First-principles data

Sc2AlRuO6 (R3) by DFT-PBEsol => N(E) within ~0.2 eV of EF 0.519 states/eV per atom, spin polarization around the Fermi energy -94.35 %, maximum site-projected spin moment 0.699 Bohr magnetons
rhombohedral Li2SbNbO6 (R-3, no. 148) by DFT-PBE => calculated Eg 2.26 eV
NbVW2 (P2/m), -2.4% uniaxial strain along [010] by DFT-PBE => cell parameter a 2.782 Å, b-axis lattice constant 4.360 Å, cell length c 5.280 Å, calculated density 13.45 g/cm³, mean NN distance 2.688 Å, shortest W–neighbor distance in the first coordination shell 2.678 Å
monoclinic tungsten molybdenum oxide WMoO6 (P21, no. 4), +3% strain applied along the [010] axis by PBE0@PBE => calculated minimum direct energy gap 3.544 eV
rhombohedral SbAlP2 (R3m, no. 160) by DFT (LDA) => V/N 24.8 Å^3/atom
Cu2InGaO4 (P-3m1), -2.4% biaxial strain in the (0001) plane by MACE-MPA-0+D3(BJ) (machine-learned potential) => strain energy Es 9.327 meV per atom, mean biaxial stress (tension positive) -4.984 GPa
monoclinic lead bismuth selenide Pb7Bi4Se13 (C2/m, no. 12), -1% strain applied along the [100] axis by DFT-PBEsol => electron band mass 0.14 m₀
GaAl2PAs2 (P3m1), -1.2% biaxial strain in the (0001) plane by GW (G0W0 from PBE) => calculated Eg 1.74 eV
tetragonal GeSb2S4 (I-4m2, no. 119) by WC => formation enthalpy -0.30 eV/atom
Hf2InC MAX phase (P63/mmc), +3% biaxial strain in the (0001) plane by DFT-PBE (remark: doubtful) => strain energy Es 29.19 meV per atom
hexagonal Cd2SeTe (P-6m2, no. 187) by rSCAN => N(E) within ~0.2 eV of EF 0.100 states/eV per atom
monoclinic Ni3GeSi2 (Pm, no. 6), +2% strain applied along the [001] axis by SevenNet-0 (machine-learned potential) => V/N 12.3 Å^3/atom
cubic potassium gold manganese fluoride K2AuMnF6 (Fm-3m, no. 225) by DFT-PBEsol => calculated density 4.680 g/cm³, mean NN distance 2.195 Å, cell parameter a 8.574 Å, average distance from the Au site to its 6 nearest neighbors 2.357 Å
trigonal Pb3C2Ge (P3m1, no. 156), at 3 GPa by PBEsol+SOC => N(E) within ~0.4 eV of EF 0.248 states/eV per atom
ZrSnS4 (P2/m), at 0.5 GPa by PBE+D3(BJ) => cell parameter a 5.655 Å, b-axis lattice constant 3.631 Å, cell length c 6.384 Å, calculated density 4.285 g/cm³, mean NN distance 2.551 Å, shortest Zr–neighbor distance in the first coordination shell 2.549 Å
tetragonal lanthanum titanium aluminum oxide La3Ti2AlO9 (P4/mmm, no. 123) by PET-MAD-S 1.6 (machine-learned potential) => V/N 11.7 Å^3/atom